First-principles data

## Zr3PN6 (space group Cmc21, orthorhombic)
r2SCAN meta-GGA results
D(EF): 0.11 per eV per atom

## CuAu2F8 (space group P21/c, monoclinic)
r2SCAN+U results
energy above the ground-state hull: 0.0 meV per atom
density: 6.70 g/cm3
DFT+SOC formation energy: -1.413 eV atom⁻¹